- Ni1 Se7 Ta2 (C2/m), p-type carriers: HSE06 with spin–orbit coupling thermopower S with 1e+18 carriers/cm³ at room temperature -7 μV/K, thermopower S with 1e+19 carriers/cm³ at room temperature -7 μV/K, thermopower S with 1e+20 carriers/cm³ at room temperature -5 μV/K, thermopower S with 1e+21 carriers/cm³ at room temperature 31 μV/K
- Ba1 Ca2 In6 O12 (P6̄), p-type carriers: HSE06 with spin–orbit coupling thermopower S with 1e+18 carriers/cm³ at room temperature 749 μV/K, thermopower S with 1e+19 carriers/cm³ at room temperature 551 μV/K, thermopower S with 1e+20 carriers/cm³ at room temperature 353 μV/K, thermopower S with 1e+21 carriers/cm³ at room temperature 156 μV/K
- Zr₂InC MAX phase, p-type carriers: HSE06 with spin–orbit coupling thermopower S with 1e+18 carriers/cm³ at room temperature -1 μV/K, thermopower S with 1e+19 carriers/cm³ at room temperature -1 μV/K, thermopower S with 1e+20 carriers/cm³ at room temperature -1 μV/K, thermopower S with 1e+21 carriers/cm³ at room temperature 0 μV/K
- Cs2P3 (Fmmm), holes: HSE06 with spin–orbit coupling thermopower S with 1e+18 carriers/cm³ at room temperature 483 μV/K, thermopower S with 1e+19 carriers/cm³ at room temperature 288 μV/K, thermopower S with 1e+20 carriers/cm³ at room temperature 118 μV/K, thermopower S with 1e+21 carriers/cm³ at room temperature 44 μV/K